Calculations on Ge2AlTaO6 in R-3 (R-3 order with 0% unlike pairs) with hybrid DFT (HSE06) (remark: doubtful: it includes the strain energy of another functional's geometry) yield a heat of formation of -2.06 eV per atom. With hybrid DFT (HSE06), we obtain for tetragonal ordered Ta0.5Nb0.5Sn2 in I422 ((110) plane strained biaxially by +4.5%, remaining dimensions unchanged) a calculated VBM–CBM gap of 0.00 eV. Calculations on orthorhombic ordered Hf0.25Ti1.75N2O in Imm2 with DFT-PBEsol (remark: doubtful) yield a directionally averaged hole effective mass (harmonic mean) of 0.639 m_e. With DFT (r2SCAN), we obtain for tetragonal ZrBi2Ag2O4Se2 in I4/mmm (+0.75% (001) biaxial strain) an E_onset (α = 10 μm⁻¹) of 1.874 eV, an optical reflectivity at a wavelength of 589 nm of 34.21 %, a refractive index n (λ = 589 nm) of 3.557, a refractive index n (λ = 193 nm) of 1.859 and a 193 nm extinction coefficient of 1.886. Calculations on tetragonal YLaNa2S4 in I-4m2 with DFT-PBEsol yield a bulk modulus B_0 of 52 GPa. Calculations on B2 CsBr with EV93 (remark: doubtful) yield a directionally averaged hole effective mass (harmonic mean) of 1.577 m_e. With DFT (r2SCAN), we obtain for orthorhombic RhNb2 in Fmmm an average volume per atom of 16.5 A^3/atom. Calculations on tetragonal AlHg2NaS4 in I-42m with PET-OMat-S (machine-learned potential) yield a C44 of 21.37 GPa, a ν_H of 0.365, a polycrystalline P-wave velocity of 3.605 km s⁻¹, an isotropic aggregate V_S of 1.660 km s⁻¹ and a Debye temperature from elastic constants of 190.3 K. Calculations on MgCd3Te4 in I-42m (-1.5% biaxial strain in the (110) plane) with hybrid DFT (HSE06) yield an average volume per atom of 34.3 A^3/atom. Calculations on orthorhombic Ni5Ti3 in Cmmm with DFT (r2SCAN) yield a calculated VBM–CBM gap of 0.00 eV. With hybrid DFT (HSE06), we obtain for orthorhombic CuMn5Ge2 in Amm2 ([010] axis strained by -3%, remaining dimensions unchanged) a N(E) within ~0.2 eV of E_F of 0.423 states/eV per atom, a spin polarization around the Fermi energy of -34.01 % and a maximum local spin moment of 3.910 Bohr magnetons. With DFT (r2SCAN), we obtain for monoclinic Tl3AgNa2S6 in C2/m (+2.25% (001) biaxial strain) an average volume per atom of 22.3 A^3/atom.